Computed values

SrSiV2O8 (10-10) surface in P-3, #147, 4.6 Å film by BEEF-vdW (remark: doubtful: it includes the strain energy of another functional's geometry) -> surface energy 0.82 J/m2
In2CuSe3Cl (010) surface in Cm, #8, 4.1 Å film by r2SCAN -> surface energy 0.35 J/m2
FeLaCN (100) surface in P4/nmm, #129, 7.2 Å film by MS1 (remark: doubtful: it includes the strain energy of another functional's geometry) -> surface energy 1.70 J/m2
In5NAs3Sb (11-20) surface in R3m, #160, 8.4 Å film by PBEsol -> surface energy 0.32 J/m2
MnCr5Ta6 (001) surface in Immm, #71, 6.5 Å film by r2SCAN -> surface energy 2.77 J/m2
NaCl-type CeSb (001) surface, 12.5 Å film by MACE-MPA-0 (machine-learned potential) -> surface energy 0.56 J/m2
InPdPtLa (11-20) surface in R3m, #160, 9.2 Å film by PET-OMat-S (machine-learned potential) -> surface energy 0.93 J/m2
BiCaLi (010) surface in Pnma, #62, 11.7 Å film by PET-OMAD-S (machine-learned potential) -> surface energy 0.69 J/m2
Al2Ta3ZrC2 (11-20) surface in P3m1, #156, 4.7 Å film by PBEsol -> surface energy 2.78 J/m2
Ag2KSbSe4 (100) surface in I-42m, #121, 7.0 Å film by r²SCAN+D4 (remark: doubtful: it includes the strain energy of another functional's geometry) -> surface energy 0.25 J/m2
Ba2AuP in R3m, (11-20) surface, 9.1 Å film by SevenNet-0 (machine-learned potential) -> surface energy 0.39 J/m2
TiWTa2C4 (100) surface in I-4m2, #119, 4.4 Å film by r2SCAN -> surface energy 1.69 J/m2